Simulation summary

r2SCAN on HSE06 geometries predicts that Ni on Ti's site in anatase TiO2 in I41/amd (charge +2, spin 1, about C2 symmetry, nucleus: Ti with 6 O at 1.81 to 2.16 Å, 2.16 Å from the atom with the most spin, mean of 2 alike) (remark: not checked against measurements; a lower, rearranged state exists) has a ⁴⁷Ti quadrupolar coupling constant of 30.3 MHz.